With HSE06, we obtain for C on Si's site next to interstitial C in diamond cubic Si (space group Fd-3m) (charge -1, spin 1/2, about C2v symmetry, nucleus: Si with 1 C at 1.89 Å and 3 Si at 2.35 to 2.42 Å, 1.89 Å from the atom with the most spin, mean of 2 alike) (remark: the isotropic part lacks core polarization) an eigenvalue of A(²⁹Si) closest to zero of 33.1 MHz, an intermediate-magnitude principal value of the ²⁹Si hyperfine tensor of 34.9 MHz and a ²⁹Si principal hyperfine coupling constant of largest magnitude of 36.1 MHz.